DFT-r2SCAN predicts that BaTa₂O₁₁P₂ [No. 155] has a ρ of 5.54 g/cm³ and a cohesive energy of 6.46 eV atom⁻¹.
r2SCAN+D4 predicts that scandium(III) sulfide [No. 12] has a ρ of 2.91 g/cm³ and a decomposition energy ΔE_d (compound minus competing phases) of 51 meV/atom. Experimentally, Sc2S3 (Fddd) has a density of 2.91 g/cm³.